Computed values

Q: What does GGA-PBE give for Br incorporated on the S sublattice (Br(S)) (site 3 of 3) in alpha′-gallium(III) sulfide in No. 9 (1 out of 18)?
A: The ΔE_sub is 0.9 eV.

Task: estimate the r²SCAN result for Al incorporated on the In sublattice (Al(In)) in Zr2InC MAX phase (1 out of 8) (remark: doubtful: it includes the strain energy of another functional's geometry).
Answer: ΔE_sub 0.4 eV

Task: estimate the GGA-PBE result for Te incorporated on the S sublattice (Te(S)) in lanthanum copper oxysulfide in No. 129 (1 out of 8).
Answer: ΔE_sub 0.8 eV

Task: estimate the GGA-PBE result for In substituting for Si (next to 1 Nb, 5 Si, 1 Ta and 3 Ti) in TaNbTiSi6 in P2 (1 in 24).
Answer: ΔE_sub 1.9 eV

Task: estimate the GGA-PBE result for Au incorporated on the Pd sublattice (Au(Pd)) (11-fold site) in Pd6GeSi2 in No. 157 (1 out of 18) (remark: doubtful: it includes the strain energy of another functional's geometry).
Answer: ΔE_sub 0.8 eV

Task: estimate the LDA result for Al incorporated on the Sn sublattice (Al(Sn)) in VSnS4 in No. 10 (1 out of 4) (remark: not the ground state; doubtful: it includes the strain energy of another functional's geometry).
Answer: ΔE_sub -1.6 eV

Task: estimate the AM05 result for C incorporated on the Se sublattice (C(Se)) in hafnium silicon selenide in No. 129 (biaxial ε∥ = -1% on (001), doping level 1/16) (remark: doubtful: it includes the strain energy of another functional's geometry).
Answer: ΔE_sub 3.6 eV

Task: estimate the LDA result for Hf substituting for Li in Li in Im-3m (1 in 54) (remark: doubtful: it includes the strain energy of another functional's geometry).
Answer: ΔE_sub 2.2 eV